Computed values

At the RPBE level, phosphorus impurity at the CSL Σ5 (210)[001] symmetric tilt boundary in fcc copper (A = 0.86 nm² per solute) (remark: only its sign in r2SCAN was checked against measurements) shows a Rice-Wang strengthening energy per solute atom (positive = strengthening, negative = embrittling), solute left at its as-cleaved site of -0.48 eV.

According to RPBE, chlorine solute at the Σ3[1-10](112) symmetrical tilt grain boundary in body-centered cubic molybdenum (A = 0.73 nm² per solute) (remark: only its sign in r2SCAN was checked against measurements) has a Rice-Wang embrittlement energy per solute atom, signed negative for embrittlers and positive for cohesion enhancers, solute at its lowest-energy site on either fracture surface of -5.77 eV.

At the RPBE level, S substituting for Ni at the metastable form of the coincidence interface of NiAl(110) with N-terminated wurtzite AlN(000-1) (one impurity atom per 0.93 nm², near-coincidence match of 8:11 surface cells, in-plane rotation 12.4°, misfit accommodated by straining AlN 3.7% and -2.7%) (remark: the same calculation in r2SCAN missed its lab check; an idealized interface, with no sites tried inside the AlN; the clean interface may be only metastable; a lower, rearranged form isn't counted; the conductor would break within itself first; the fracture surfaces are metastable) shows a Rice-Wang change in work of separation per solute atom, solute on the NiAl fracture surface (negative if embrittling) of -1.62 eV.

At the DFT (PBEsol) level, W on the Si site at the (110) twin boundary in MnP-type NiSi (A = 0.68 nm² per solute) (remark: not checked against measurements; the fracture surfaces are metastable) shows a Rice-Wang strengthening energy per solute atom (positive = strengthening, negative = embrittling), solute left at its as-cleaved site of 0.58 eV.

At the DFT (PBEsol) level, interstitial O at the NiAl(110)/Ru(0001) coincidence interface (A = 0.93 nm² per solute, coincidence lattice of 8:15 surface meshes, azimuthal rotation 30°, Ru strained by -0.2% and -2.2%) (remark: the same calculation in r2SCAN missed its lab check; an idealized interface, with no sites tried inside the Ru; the conductor would break within itself first) shows a Rice-Wang change in cleavage work per impurity atom (negative when embrittling), impurity left on the Ru side of the cleaved interface of -1.81 eV.

According to r2SCAN meta-GGA, B at the coincidence-site interface formed by joining Ir(111) to Ti(0001) (A = 1.02 nm² per solute, coincidence lattice of 16:13 surface meshes, azimuthal rotation 13.9°, Ti strained by 2.7% and 2.7%) (remark: this method missed its lab check; an idealized interface, with no sites tried inside the Ti; the interface's composition is only metastable; the conductor would break within itself first) has a Rice-Wang change in cleavage work per impurity atom (negative when embrittling), impurity left on the Ti side of the cleaved interface of 0.12 eV and a W_sep(segregated) − W_sep(clean), solute on the Ti free surface of 0.02 J/m^2.

At the r2SCAN meta-GGA level, interstitial C at the coincidence interface of Al-terminated θ-CuAl2(001) with Ti(0001) (A = 1.08 nm² per solute, coincidence lattice of 3:15 surface meshes, azimuthal rotation 15°, Ti strained by 0.1% and -3.6%) (remark: this method missed its lab check; an idealized interface, with no sites tried inside the Ti; the partner has distorted; the host has moments that may be an artifact; the interface was relaxed in a higher electronic state; the conductor would break within itself first) shows a Rice-Wang change in cleavage work per impurity atom (negative when embrittling), impurity left on the Ti side of the cleaved interface of -0.02 eV and a W_sep(segregated) − W_sep(clean), solute on the Ti free surface of 0.00 J/m^2.

At the r2SCAN meta-GGA level, ruthenium substituting for aluminum at the Σ5 (310)[001] symmetric tilt grain boundary in θ-CuAl2 (A = 0.91 nm² per solute) (remark: not checked against measurements) shows a Rice-Wang embrittlement energy per solute atom, signed negative for embrittlers and positive for cohesion enhancers, solute at its lowest-energy site on either fracture surface of 0.30 eV, a ΔW_sep per unit area with the solute on its preferred fracture surface, at the most stable site of 0.05 J/m^2 and a FS segregation energy of the solute from a substitutional site in bulk CuAl2, minimum-energy site on either fracture surface (negative = bound) of -0.42 eV.

According to DFT (PBEsol), Zr segregant at the Al-terminated Mo(110)/α-Al2O3(0001) coincidence interface (one impurity atom per 0.77 nm², near-coincidence match of 11:4 surface cells, in-plane rotation 7.1°, misfit accommodated by straining Al2O3 2.4% and -3.9%) (remark: the same calculation in r2SCAN missed its lab check; an idealized interface, with no sites tried inside the Al2O3; the cell's two interfaces act on each other across the thin layer) has a Rice-Wang change in cleavage work per impurity atom (negative when embrittling), impurity left on the Mo side of the cleaved interface of 0.72 eV.

At the r2SCAN meta-GGA level, the As_Si substitutional defect at the (101) twin boundary in C54-type TiSi2 (Γ = 1/0.80 atoms/nm², orthorhombic axes labelled so that a < b < c) (remark: not checked against measurements; the host has moments that may be an artifact) shows a Rice-Wang embrittlement energy per solute atom, signed negative for embrittlers and positive for cohesion enhancers, solute at its lowest-energy site on either fracture surface of -1.13 eV, a ΔW_sep per unit area with the solute on its preferred fracture surface, at the most stable site of -0.23 J/m^2 and a FS segregation energy of the solute from a substitutional site in bulk TiSi2, minimum-energy site on either fracture surface (negative = bound) of -0.94 eV.

At the DFT (PBEsol) level, Cu-doped Σ3 (112)[1-10] symmetric tilt grain boundary of fcc Rh (A = 0.71 nm² per solute) (remark: only its sign in r2SCAN was checked against measurements) shows a Rice-Wang embrittlement energy per solute atom, signed negative for embrittlers and positive for cohesion enhancers, solute at its lowest-energy site on either fracture surface of -0.53 eV.

At the r2SCAN meta-GGA level, S substituting for Al at the metastable form of the coincidence interface of Al-terminated θ-CuAl2(001) with Ta-terminated WC-type TaN(0001) (one impurity atom per 1.08 nm², near-coincidence match of 3:15 surface cells, in-plane rotation 15°, misfit accommodated by straining TaN 0.1% and -3.7%) (remark: this method missed its lab check; an idealized interface, with no sites tried inside the TaN; the clean interface may be only metastable; the fracture surfaces are metastable; the host has moments that may be an artifact; the conductor would break within itself first) shows a Rice-Wang change in work of separation per solute atom, solute on the CuAl2 fracture surface (negative if embrittling) of -2.53 eV and a change in ideal work of separation per unit area on solute segregation, solute remaining on the CuAl2 surface of -0.38 J/m^2.

At the RPBE level, Ag at the coincidence interface of Cu(111) with Ta-terminated trigonal Ta2N(0001) (one solute atom per 0.72 nm², matched at 13:9 surface cells, rotated by 13.9°, Ta2N strained by -1.2% and -1.2%) (remark: the same calculation in r2SCAN missed its lab check; an idealized interface, with no sites tried inside the Ta2N; the conductor would break within itself first) shows a Rice-Wang change in work of separation per solute atom, solute on the Ta2N fracture surface (negative if embrittling) of -0.67 eV.

According to DFT (PBEsol), fluorine at the coincidence-lattice interface between the (111) face of Rh and the (001) face of TiN (one impurity atom per 1.00 nm², near-coincidence match of 16:11 surface cells, in-plane rotation 4.3°, misfit accommodated by straining TiN 2.4% and -0.8%) (remark: the same calculation in r2SCAN missed its lab check; an idealized interface, with no sites tried inside the TiN) has a Rice-Wang change in cleavage work per impurity atom (negative when embrittling), impurity left on the Rh side of the cleaved interface of -1.36 eV.

According to r2SCAN meta-GGA, Si at the Cu(111)/C-terminated 3C-SiC(-1-1-1) coincidence interface (one impurity atom per 0.72 nm², near-coincidence match of 13:9 surface cells, in-plane rotation 13.9°, misfit accommodated by straining SiC -1.4% and -1.4%) (remark: this method missed its lab check; an idealized interface, with no sites tried inside the SiC) has a Rice-Wang change in cleavage work per impurity atom (negative when embrittling), impurity left on the Cu side of the cleaved interface of 0.13 eV and a W_sep(segregated) − W_sep(clean), solute on the Cu free surface of 0.03 J/m^2.

At the rev-vdW-DF2 level, Cl substituting for Al at the coincidence interface of Al-terminated θ-CuAl2(001) with two sheets of graphene (solute coverage of one atom per 1.08 nm², surface unit cells matched 3:20, relative rotation 15°, 3.5% and -0.4% strain on graphene) (remark: the same calculation in r2SCAN missed its lab check; an idealized interface, with no sites tried inside the graphene) shows a Rice-Wang change in work of separation per solute atom, solute on the CuAl2 fracture surface (negative if embrittling) of -0.82 eV.